DFT results

- NbMoS4 (Cm), P substituting for S (site 3 of 4), 1 in 24: optB88-vdW DOS within ~0.4 eV of EF 0.533 states/eV per atom
- InGa2AsP2 (P4mm): PBEsol DOS within ~0.4 eV of EF 0.372 states/eV per atom
- AuCuSb (Pmm2), neutral vacancy on the antimony sublattice (next to 6 Au and 3 Cu), calculated in a cell of 24 atoms: r²SCAN DOS within ~0.4 eV of EF 0.304 states/eV per atom
- Ta3CN2 (P-6m2), Sb substituting for Ta (next to 6 N), 1 in 12: PBE DOS within ~0.4 eV of EF 0.371 states/eV per atom
- wilkmanite (trinickel tetraselenide): r²SCAN DOS within ~0.4 eV of EF 0.608 states/eV per atom
- Ti5Al2C3 (R-3m), Nb substituting for Ti (site 1 of 3), 20% Nb: SCAN DOS within ~0.4 eV of EF 0.342 states/eV per atom
- Ga2NP (R3m): rSCAN DOS within ~0.4 eV of EF 0.066 states/eV per atom
- AuAlSb4O12 (P2/m), neutral Sb vacancy (site 1 of 2), 36-atom cell: r2SCAN+SOC DOS within ~0.4 eV of EF 0.158 states/eV per atom
- ZrMoN2 (P-6m2), tungsten substitutional on molybdenum, 25% W doping: optB88-vdW DOS within ~0.4 eV of EF 0.430 states/eV per atom
- Ta3Nb5N8 (Pm), Pb substituting for Nb (site 5 of 5), 20% Pb: PBE DOS within ~0.4 eV of EF 0.265 states/eV per atom
- CoNiSi4 (P4/mmm), neutral vacancy on the nickel sublattice, calculated in a cell of 24 atoms: r²SCAN DOS within ~0.4 eV of EF 0.217 states/eV per atom
- B1 indium nitride: rVV10 (remark: doubtful) DOS within ~0.4 eV of EF 0.051 states/eV per atom
- PtNi3Ge2Si2 (Pm): r²SCAN DOS within ~0.4 eV of EF 0.308 states/eV per atom
- NbMoSe4 (P-6m2), bismuth substitutional on molybdenum, substituted fraction x = 1/4: GFN1-xTB (tight binding) (remark: doubtful: it relaxed to a cell whose proportions differ from the given one's by over 8%) DOS within ~0.4 eV of EF 0.781 states/eV per atom
- IrCu2Al3 (Cmmm), neutral vacancy on the iridium sublattice, calculated in a cell of 24 atoms: rSCAN DOS within ~0.4 eV of EF 0.222 states/eV per atom
- Cd3SSe2 (P-3m1), indium substitutional on cadmium (next to 6 Se), substituted fraction x = 1/12: PBE+D3(BJ) DOS within ~0.4 eV of EF 0.080 states/eV per atom
- Sn3C2Ge (P3m1), neutral interstitial copper, calculated in a cell of 24 atoms: PBE DOS within ~0.4 eV of EF 0.226 states/eV per atom
- Sn3Ge5CSi3 (P3m1), aluminum substitutional on germanium (site 5 of 5), 20% Al doping: optB86b-vdW DOS within ~0.4 eV of EF 0.197 states/eV per atom
- Sr5Si2Se (P4/mmm): PBEsol DOS within ~0.4 eV of EF 0.657 states/eV per atom
- BaAlGe (P-6m2), neutral vacancy on the germanium sublattice, calculated in a cell of 24 atoms: PBE DOS within ~0.4 eV of EF 0.632 states/eV per atom
- PbSi11 (P3m1): r²SCAN DOS within ~0.4 eV of EF 0.084 states/eV per atom
- LiB2C4 (Amm2), neutral vacancy on the carbon sublattice (site 1 of 3), calculated in a cell of 28 atoms: r²SCAN DOS within ~0.4 eV of EF 0.076 states/eV per atom
- GaAlNP (Pmm2), neutral antisite phosphorus on the nitrogen sublattice, biaxially strained by -0.5% in the (001) plane (tetragonal {001}), cell of 32 atoms: PBE (remark: doubtful) DOS within ~0.4 eV of EF 0.032 states/eV per atom
- PtPd2NiGe4 (Pm): WC DOS within ~0.4 eV of EF 0.324 states/eV per atom
- ThPt2Si2 (Immm), iron substitutional on platinum, -1.2% equibiaxial strain parallel to (100), Fe doping level 25%: r²SCAN DOS within ~0.4 eV of EF 0.497 states/eV per atom, DOS spin polarization near EF -4.39 %, net spin magnetization integrated over the cell 1.989 μB, largest on-site spin moment 1.994 μB
- vanadium(III) oxybromide, isolated sheet: r²SCAN DOS within ~0.4 eV of EF 0.314 states/eV per atom, DOS spin polarization near EF 100 %, largest on-site spin moment 1.508 μB
- Hf2Ti3N5 (Immm), selenium substitutional on nitrogen (next to 6 Ti), 10% Se doping: r²SCAN DOS within ~0.4 eV of EF 0.379 states/eV per atom
- RuPtO4 (Cmmm), fluorine substitutional on oxygen (next to 1 Pt and 2 Ru), substituted fraction x = 1/16: PBE DOS within ~0.4 eV of EF 0.545 states/eV per atom
- SiGe (Iba2): PBE DOS within ~0.4 eV of EF 0.153 states/eV per atom, mixing enthalpy (reference states: Si and Ge, both in space group Ia-3) 30.70 meV/atom
- orthorhombic nickel monosilicide (Pnma), iron substitutional on nickel, 12.5% Fe doping: vdW-DF-C09 DOS within ~0.4 eV of EF 0.311 states/eV per atom
- PdAu2Ag2Sb (P-4m2), cadmium substitutional on silver (next to 4 Au and 4 Pd), 25% Cd doping: LDA DOS within ~0.4 eV of EF 0.425 states/eV per atom
- Ti3HfCN3 (R3m), neutral vacancy on the hafnium sublattice, calculated in a cell of 32 atoms: optB88-vdW DOS within ~0.4 eV of EF 0.333 states/eV per atom